Simulation summary

Calculations on Mo2Rh6Pt (C2/m) with r2SCAN yield an absorption of a small sphere in water (400 to 700 nm) of 6.2 μm²/μm³ and an absorption of a small sphere in water (700 to 1350 nm) of 2.2 μm²/μm³.
With r2SCAN, we obtain for TiFePdGa (F-43m) an absorption of a small sphere in water (400 to 700 nm) of 12 μm²/μm³ and an absorption of a small sphere in water (700 to 1350 nm) of 5.2 μm²/μm³.
With r2SCAN, we obtain for CeSc3Ru3 (R3m) an absorption of a small sphere in water (400 to 700 nm) of 9.9 μm²/μm³ and an absorption of a small sphere in water (700 to 1350 nm) of 3.8 μm²/μm³.
Calculations on Sr2Cu3InSn4 (P-4m2) with r2SCAN yield an absorption of a small sphere in water (400 to 700 nm) of 13 μm²/μm³ and an absorption of a small sphere in water (700 to 1350 nm) of 6.6 μm²/μm³.
With r2SCAN, we obtain for TiCo4Si2 (P4_2/mnm) an absorption of a small sphere in water (400 to 700 nm) of 14 μm²/μm³ and an absorption of a small sphere in water (700 to 1350 nm) of 4.0 μm²/μm³.
Calculations on ScMg4 (I4/m) with r2SCAN yield an absorption of a small sphere in water (400 to 700 nm) of 14 μm²/μm³ and an absorption of a small sphere in water (700 to 1350 nm) of 5.0 μm²/μm³.
With r2SCAN+rVV10, we obtain for KV3Sb5 (P6/mmm) an absorption of a small sphere in water (400 to 700 nm) of 12 μm²/μm³ and an absorption of a small sphere in water (700 to 1350 nm) of 5.2 μm²/μm³.
With r2SCAN, we obtain for VCr2PtN (P4/mmm) an absorption of a small sphere in water (400 to 700 nm) of 13 μm²/μm³ and an absorption of a small sphere in water (700 to 1350 nm) of 4.7 μm²/μm³.
Calculations on La5Au3 (P6_3/mcm) with r2SCAN yield an absorption of a small sphere in water (400 to 700 nm) of 26 μm²/μm³ and an absorption of a small sphere in water (700 to 1350 nm) of 4.1 μm²/μm³.
With r2SCAN, we obtain for Ca2Ir2Sn (C2/c) an absorption of a small sphere in water (400 to 700 nm) of 13 μm²/μm³ and an absorption of a small sphere in water (700 to 1350 nm) of 6.0 μm²/μm³.
Calculations on ZrInSb (P4/nmm) with r2SCAN+rVV10 yield an absorption of a small sphere in water (400 to 700 nm) of 11 μm²/μm³ and an absorption of a small sphere in water (700 to 1350 nm) of 3.4 μm²/μm³.
Calculations on Pd5PtBi2 (Pbam) with r2SCAN yield an absorption of a small sphere in water (400 to 700 nm) of 12 μm²/μm³ and an absorption of a small sphere in water (700 to 1350 nm) of 4.3 μm²/μm³.
Calculations on ordered IrSn0.25Si0.75 (Pm) with r2SCAN yield an absorption of a small sphere in water (400 to 700 nm) of 10 μm²/μm³ and an absorption of a small sphere in water (700 to 1350 nm) of 7.4 μm²/μm³.
With r2SCAN, we obtain for Mg4Cu (I4/m) an absorption of a small sphere in water (400 to 700 nm) of 6.0 μm²/μm³ and an absorption of a small sphere in water (700 to 1350 nm) of 1.8 μm²/μm³.
With r2SCAN, we obtain for ZrIn5 (Cm) an absorption of a small sphere in water (400 to 700 nm) of 8.5 μm²/μm³ and an absorption of a small sphere in water (700 to 1350 nm) of 2.8 μm²/μm³.
Calculations on Sc7Rh2Te2 (Imm2) with r2SCAN yield an absorption of a small sphere in water (400 to 700 nm) of 16 μm²/μm³ and an absorption of a small sphere in water (700 to 1350 nm) of 6.7 μm²/μm³.